Simulation summary

r2SCAN + a Boltzmann size-effect model gives hcp Mg ((10-11) single crystal, in-plane transport perpendicular to [-12-10], fully diffuse surface scattering (p = 0)) a thin-film resistivity at 295 K (5 nm thick) of 12.4 μΩ cm, a thin-film resistivity at 295 K (10 nm thick) of 8.50 μΩ cm and a thin-film resistivity at 295 K (20 nm thick) of 6.27 μΩ cm. r2SCAN+rVV10 predicts that interstitial N at the coincidence interface of Al-terminated θ-CuAl2(001) with two sheets of graphene (most stable site, one solute atom per 1.08 nm², matched at 3:20 surface cells, rotated by 15°, graphene strained by 3.5% and -0.4%) (remark: an idealized interface, with no sites tried inside the graphene) has a shortest N-Al distance from the solute of 1.82 Å, a Bader charge of the N solute of -2.37 e, a Hirshfeld magnetic moment of the N solute of 0.00 μB and a Voronoi volume of the N solute of 13.1 Å³. transition-state theory on HSE06-D3(BJ)//r2SCAN+rVV10 predicts that the reaction O-[C3H9Si]* + MoO2Cl2 → O-MoOCl2(O[C3H9Si])* at a full inhibitor layer of (dimethylamino)trimethylsilane (bound by SiMe3(NMe2) + H* → SiC3H9* + C2H7N; 2.5 per nm²) on α-cristobalite SiO2(101) with 4.9 single silanols per nm² (1.63 nm² cell, gas at 10 Pa) (remark: not checked against measurements; with estimated vibrations) has a log10 of the rate constant of the reaction from the adsorbed state in s⁻¹ (400 °C) of -3.7. DFT (r2SCAN) predicts that an O vacancy holding one H in amorphous In-Zn oxide (In:Zn = 1:2) (charge -1, with H bonded to Zn at 1.78 Å, In at 1.86 Å, In at 2.33 Å, and 2.43 Å from the nearest O) (remark: a learned potential made the glass; this method's wavenumbers just missed their lab check) has a highest harmonic wavenumber of H of 1423 cm-1 and a Bader charge of H of -0.46 e.